Calculated properties

Mg3Y3CuSi2 (space group P-62m)
functional: r2SCAN+SOC
density of states within about 0.4 eV of the Fermi energy: 0.327 states/eV per atom

Fe3As (space group Pm-3m)
functional: MACE-MPA-0 (machine-learned potential)
VRH shear modulus G: 37.32 GPa
Hill Young's modulus E_H: 101.8 GPa
C11: 141.1 GPa
C12: 117.4 GPa
C44: 76.47 GPa
Poisson's ratio from the Hill-averaged bulk and shear moduli: 0.364

(110) Fr2Pd3Te4 surface (space group Fmmm), t_film = 6.0 Å
functional: hybrid DFT (HSE06)
remark: doubtful: it includes the strain energy of another functional's geometry
surface energy per unit area: 0.46 J m-2

Sc5Co4Cu (space group P4/mmm)
functional: r2SCAN+rVV10
density of states within about 0.2 eV of the Fermi energy: 0.435 states/eV per atom

RbKTeF6 (space group P3), neutral copper interstitial defect, 27 atoms/cell
functional: DFT-PBEsol
total spin magnetic moment of the cell: 1 μB
largest local spin magnetic moment μ_spin: 0.424 μB

(110) MgSc3In2 surface (space group P4/mmm), t_film = 7.5 Å
functional: DFT-PBEsol
density of states within about 0.2 eV of the Fermi energy: 1.337 states/eV per atom

Ti3Ta2Nb2Ru7 (space group Pm)
functional: r2SCAN+D3(BJ)-ATM
density of states within about 0.4 eV of the Fermi energy: 0.505 states/eV per atom

Cr2Co5Ni (space group I4/mmm)
functional: PET-OMat-S (machine-learned potential)
VRH shear modulus G: 121.6 GPa
Hill Young's modulus E_H: 284.7 GPa
maximum phonon frequency at Γ (simulation cell): 296.5 1/cm
CrNi3–CrCo3 mixing energy (Pm-3m endmembers as reference): 9.168 meV atom⁻¹
Poisson's ratio from the Hill-averaged bulk and shear moduli: 0.171
longitudinal sound velocity v_l (polycrystalline): 5.902 km s⁻¹

CrRh2 (space group Cmcm), (010) surface, 6.8 Å film
functional: DFT (r2SCAN)
calculated band gap: 0.00 eV

Mo2IrCo (space group P4/mmm), (110) surface, 5.7 Å film
functional: DFT (r2SCAN)
surface energy per unit area: 3.24 J m-2

B5P2AsBi2 (space group P1)
functional: DFT (r2SCAN)
elastic Debye temperature θ_D: 545.3 K

RhCo, slab model of the (110) surface, ~9 Å thick ({100} of the parent cubic lattice), outermost Co replaced by Ni
functional: hybrid DFT (HSE06)
spin polarization P close to the Fermi level: -43.41 %
largest local spin magnetic moment μ_spin: 2.333 μB

ordered Mg0.2Cd0.8O (space group I4/m)
functional: DFT (r2SCAN)
enthalpy of formation: -1.55 eV/atom

(10-10) CeAgPb surface (space group P63mc), t_film = 4.2 Å
functional: DFT (LDA)
magnetic moment: 0.33 μ_B/atom

Mg7ScRh2Ag6 (space group I4mm)
functional: OFR2
density of states within about 0.4 eV of the Fermi energy: 0.334 states/eV per atom

(010) ScZnSn surface (space group Pnma), t_film = 8.6 Å
functional: DFT (r2SCAN)
average nearest-neighbour interatomic distance: 2.786 Å
separation of the film's two opposite outermost atomic planes: 7.119 Å
shortest interatomic distance: 2.613 Å

PtPdCu2, slab model of the (110) surface, thickness ~8 Å, Ag replacing the outermost Cu atoms
functional: hybrid DFT (HSE06)
calculated band gap: 0.00 eV

ThSe (space group Pm-3m), (110) surface, 5.1 Å film
functional: PET-MAD-S 1.6 (machine-learned potential)
surface energy per unit area: 0.80 J m-2

Sc4AgZnGa2 (space group R-3m), Ti substituting for Sc (8-fold site), 1 in 16
functional: hybrid DFT (HSE06)
remark: doubtful: it includes the strain energy of another functional's geometry
substitution energy: 0.44 eV

Bi3Te2S (space group P-3m1), chlorine-on-tellurium substitution (6-fold site), 1/12 substitution
functional: DFT (LDA)
remark: doubtful: it includes the strain energy of another functional's geometry
substitution energy: -0.62 eV

GaAl4PAs4 (space group P1)
functional: DFT (r2SCAN)
lattice constant a: 3.984 Å
length of lattice vector b: 5.632 Å
length of lattice vector c: 10.54 Å

Ni5Si3 (space group P63/mcm)
functional: DFT-PBEsol
density of states within about 0.4 eV of the Fermi energy: 0.370 states/eV per atom

AlAsSe3 (space group C2/m), neutral selenium vacancy (next to 2 Al and 1 As), 30-site supercell, all Δμ = 0 relative to the elemental phases
functional: N12
remark: doubtful: it includes the strain energy of another functional's geometry
formation energy: 1.78 eV

CoAgAl2 (space group P-3m1), (10-10) surface, 9.8 Å film
functional: DFT (r2SCAN)
magnetic moment: 0.30 μ_B/atom

ScSbSe (space group P4/nmm), (110) surface, 5.4 Å film
functional: HISS
remark: doubtful: it includes the strain energy of another functional's geometry
surface energy per unit area: 0.46 J m-2

ZnVO3 (space group Pnma)
functional: DFT-PBEsol
density of states within about 0.4 eV of the Fermi energy: 0.433 states/eV per atom
spin polarization P close to the Fermi level: 82.95 %
largest local spin magnetic moment μ_spin: 0.852 μB

Ge2Si (space group P31m), phosphorus-on-silicon substitution, 1/12 substitution
functional: DFT (r2SCAN)
lattice constant a: 6.834 Å
length of lattice vector c: 6.467 Å
mean dopant-site bond length (CN = 4): 2.398 Å
atomic volume change ΔΩ/Ω_0: 0.068 %

BaLaPd2P2 (space group P-3m1), (11-20) surface, 8.4 Å film
functional: DFT (r2SCAN)
surface energy per unit area: 1.13 J m-2

ordered MoS0.5SeTe0.5 (space group C2/m)
functional: HSE06+D3
calculated band gap: 1.10 eV

ordered LiAl0.5Ga0.5Se2 (space group Pc)
functional: PET-OMat-S (machine-learned potential)
elastic Debye temperature θ_D: 258.6 K

Ta2NbW5 (space group P-4m2), scandium-on-niobium substitution, 1/4 substitution
functional: DFT-PBEsol
density of states within about 0.4 eV of the Fermi energy: 0.625 states/eV per atom

Mg2Pb3S5 (space group C2/m), bismuth-on-magnesium substitution, 1/6 substitution
functional: DFT-PBEsol
substitution energy: 2.54 eV